[r2SCAN] amorphous phase of In-Ga-Zn-O with 1:3:6 cation stoichiometry, O atom (bonded to 1 In, 1 Ga and 2 Zn; to 1 Ga and 2 Zn without the defect; 3.04 Å from the defect) at an O vacancy (charge 0; the missing O was bonded to 1 In and 2 Zn; nearest metals Zn at 1.6 Å, Zn at 1.7 Å, In at 1.9 Å, Zn at 3.0 Å and Zn at 3.0 Å) (remark: not checked against measurements; a learned potential made the glass; with the core hole its sign may differ): O 1s binding energy shift in the initial-state approximation, relative to the O mean in the pristine film = 0.23 eV, ΔEB(O 1s, initial state) with respect to the same site in the defect-free cell = 0.08 eV
[ωB97M-V//ωB97X-D3(BJ)] the gas-phase dissociation MoO2(NEtMe)⁻ → MoO(NEtMe) + O⁻ (remark: not checked against measurements): energy of dissociation at 0 K = 6.65 eV
[r2SCAN+rVV10] a free-standing (001) film of 6 cation layers cut from monoclinic (P21/c) Hf0.5Zr0.5O2, Hf and Zr in alternate planes, with 2 × (O added as a peroxide) on each face per 27 Å² cell (remark: not checked against measurements; the k-mesh can miss a band edge): bulk-referenced EA on the higher-vacuum-level side of the slab = 4.52 eV, E_vac − E_CBM(bulk) at the face with the lower vacuum level = 4.49 eV
[ωB97X-D3(BJ)] gaseous CFBr3⁻, doublet, anion of: tribromofluoromethane: ∠(Br–C–F)_max = 108 °